Computed values

| crystal | space group | system | method | remark | calculated band gap [eV] |
|---|---|---|---|---|---|
| BiAsSe2Te | R-3m, No. 166 | - | rev-vdW-DF2 | - | 0.35 |
| BaMg2La | Fm-3m, No. 225 | constrained to the CaMg2La lattice | HSE06 | - | 0.00 |
| H4FeO2Br2 | C2/m, No. 12 | ↑↓↑↓ spin order | HSE06 | doubtful: the run may have ended in a false, metastable or unconverged electronic or spin state | 3.29 |
| CaLa2TiP4 | P2/m, No. 10 | constrained to the CaY2TiP4 lattice | HSE06 | - | 0.00 |
| Ga4BP5 | R3m, No. 160 | - | HSE06 | - | 1.42 |
| Ni5B2 | Cmmm | - | rVV10 | - | 0.00 |
| CrGa | Fd-3m | - | LDA | - | 0.00 |
| D019 MoCo3 | P63/mmc | - | HSE06 | doubtful | 0.00 |
| VHf3S4Te4 | P3m1, No. 156 | [11-20], [0001] shear strain component = +1.2% | HSE06 | - | 0.00 |
| Mn2Pt3Al | P4mm, No. 99 | - | WC | - | 0.00 |
| SbN9 | R-3, No. 148 | P = 2 GPa | GW (G₀W₀@HSE06) | - | 4.84 |
| V4Fe5Ga | P4/mmm | - | PBEsol | - | 0.00 |